Simulation summary

r2SCAN meta-GGA run on amorphous In-Ga-O with In:Ga = 1:5, In atom (bonded to 7 O; to 6 O without the defect; 2.68 Å from the defect) at interstitial H (charge -1; as a hydroxyl; nearest metals Ga at 2.6 Å, In at 2.7 Å, Ga at 2.8 Å, Ga at 3.1 Å and Ga at 3.2 Å) (remark: such values missed their lab check, which had only other elements; a learned potential made the glass; metals trap two of the electrons, and in HSE06 such forms are almost never as stable as charge +1; includes a lasting rearrangement of the glass; the sign means little, as η is near 1) finished: quadrupole coupling constant C_Q of ¹¹⁵In = 146 MHz, asymmetry η_Q of the quadrupole coupling tensor = 0.90
PBEsol ΔSCF on r2SCAN+rVV10 geometries run on bare C54-TiSi2(001), Si atom (bonded to 2 H, and to 2 Si and Ti of the surface) of intact adsorbed SiH2, coverage 0.64 per nm² (remark: its lab check passed, but had no case like this; the thin slab distorts; the surface is metastable, as it has a lower form) finished: Si 2p3/2 BE (vs. E_F, one-point calibration to experiment) = 99.81 eV, Si 2p3/2 core-level shift with respect to the substrate line = 0.66 eV
r2SCAN+rVV10 run on Mn6 cluster on defective freestanding 1L-MoS2, with 1 of every 16 top-face S atoms missing, most stable three-dimensional or standing geometry finished: d_min(Mn-Mn) in the cluster = 2.46 Å, d_min(S_surf) = 2.39 Å, net Bader charge of the cluster = 2.08 e, Hirshfeld net spin population N↑ − N↓ of the cluster = 0.3 Bohr magnetons, adhesion energy from a single-point free-cluster reference at the supported geometry (positive if bound) = 6.99 eV
RPBE on r2SCAN geometries run on lithium in place of an tantalum atom in amorphous Ir45Ta55, site-averaged (remark: not checked against measurements; a learned potential made the glass; only 2 sites gave a value) finished: substitution energy relative to bulk Li and bulk Ta = 0.81 eV
rev-vdW-DF2//r2SCAN+rVV10 run on Al2O3(0001) (α phase, bare surface), reaction Al* + 3 HCl(g) + CH3CN(g) → Al vacancy holding 3 H + AlCl3(CH3CN)(g) at a top Al atom (originally bonded to 3 O), surface area of 1.37 nm² per cell (remark: not checked against measurements) finished: overall reaction energy per atom removed = -2.40 eV
HSE06 hybrid DFT run on In on Hf's site near the interface of amorphous HfO2 on amorphous In3GaZn2O8, 0.0 Å into the amorphous In3GaZn2O8 from interface 1, at a site bonded to 6 O (remark: one site in one model; shallow levels aren't counted) finished: stable charge state at the a-In3GaZn2O8 VBM = 1 e, thermodynamically stable charge state for E_F at the a-In3GaZn2O8 CBM = -1 e
rev-vdW-DF2 run on (101) surface of α-cristobalite SiO2 with 4.9 Q³ silanols/nm², band of the rock of CH2 bonded to C and N (mixed with the rock of CH3 bonded to C; the lower in wavenumber of 2 such; 2 modes per cell) at the reacting site after the step O-SiMe3* + SiH2(NEt2)2 → O-SiH2(NEt2)* + SiMe3(NEt2) (earlier: SiMe3(NMe2) binds at O-H and loses NMe2 as HNMe2), in-plane cell area of 1.6 nm² (remark: not checked against measurements; the product may have lower forms) finished: IR intensity per cell from the dynamic dipole normal to the surface = 4.0 km/mol
r2SCAN meta-GGA run on Au on Ru's site in amorphous Ru50Zr50, mean over sites (remark: not checked against measurements; a learned potential made the glass) finished: substitution energy relative to bulk Au and bulk Ru = -0.42 eV
PBEsol on r2SCAN geometries run on clean Si0.5Ge0.5(100) p(2x2) slab with tilted dimers, one impact of a neutral 15 eV Ar atom, normal incidence, aimed at a point 0.1 Å from the middle of the widest gap between the top atoms, trajectory passing 0.51 Å from a Ge atom 2.9 Å below the top and 1.52 Å from a Ge atom 4.3 Å below the top, slab at 0 K, at peak force on the projectile (remark: not checked against measurements; one trajectory, not a mean) finished: potential energy relative to the slab at rest and the projectile at infinity = 9.21 eV
r2SCAN meta-GGA run on near-interface hydrogen interstitial in SiO2/4H-SiC(11-20), amorphous SiO2 layer, 4.3 Å away from interface 1, bonded to 1 oxygen when the charge is +1 and to 1 silicon when it is -1 (remark: one site in one model; not converged with the cell's size; the same calculation in HSE06 missed its lab check) finished: E(+1/-1) − E_V in terms of the 4H-SiC valence band edge = 1.88 eV
HSE06 on r2SCAN geometries run on amorphous In-Zn-O with In:Zn = 1:3, O atom (bonded to 4 Zn; 3.05 Å from the defect) at interstitial H (charge +1; as a hydroxyl; nearest metals Zn at 2.3 Å, Zn at 2.5 Å, In at 2.6 Å, In at 2.9 Å and Zn at 2.9 Å) (remark: such values missed their lab check; a learned potential made the glass; includes a lasting rearrangement of the glass) finished: electric quadrupole coupling constant C_Q of the O-17 nucleus = 1.68 MHz
HISS run on diamond cubic silicon, B_{Si}-Se_{Si} pair, μ_tot(q = +1) = 0 μB, μ_tot(q = 0) = 1 μB (remark: such values missed their lab check) finished: FWHM at 0 K of the luminescence from electron capture by a centre of charge +1 = 0.06 eV, full width at half maximum of the emission band at 0 K for hole capture at charge 0 = 0.07 eV